DFT results

Task: estimate the HSE06 on r²SCAN geometries result for an O atom (neighbours Ga at 1.84 Å (which has 4 O), Zn at 1.89 Å (3 O), Zn at 2.03 Å (4 O); 3.07 Å from the defect) at interstitial H (charge 0; as H on metal; nearest metals Zn at 1.7 Å, Zn at 1.7 Å, Ga at 3.1 Å, Ga at 3.2 Å and Zn at 3.4 Å) in amorphous InGaZnO4 (remark: a learned potential made the glass; the structure isn't a minimum in HSE06; this form is never the stable one in HSE06).
Answer: s-projected atomic spin population (PAW sphere) 0.002 electrons and p-orbital spin population in the atom's PAW sphere 0.080 electrons